Simulation summary

## rock salt TaC, uniaxial [111] strain of -1.5%
LAK results
calculated band gap: 0.00 eV